| crystal | space group | system | method | remark | defect formation energy [eV] |
|---|---|---|---|---|---|
| PtS₈Sn₂Ti | No. 10 | neutral sulfur vacancy defect (next to 1 Pt and 2 Sn), 24-atom cell, from the pure elements | LDA | doubtful: it includes the strain energy of another functional's geometry | 1.80 |
| Cd₃Hg₃MgTe₇ | No. 8 | neutral tellurium on the mercury site (site 3 of 3), 42-atom cell, from the pure elements | AM05 | doubtful: it includes the strain energy of another functional's geometry | 1.54 |